Calculated properties

According to PBEsol on HSE06 geometries, Be on Al's site next to a vacancy of N in wurtzite AlN in P63mc (charge +1, spin 1/2, about Cs symmetry, nucleus: N with 4 Al at 1.83 to 1.93 Å, 3.13 Å from the atom with the most spin, mean of 2 alike) has an isotropic ¹⁴N hyperfine coupling a of 4.61 MHz, an axial ¹⁴N hyperfine coupling b (A∥ = a + 2b) of 1.34 MHz, a quadrupole coupling eQVzz/h of ¹⁴N of 0.40 MHz and a net spin on the atom (in its Voronoi cell) of 0.027 electrons.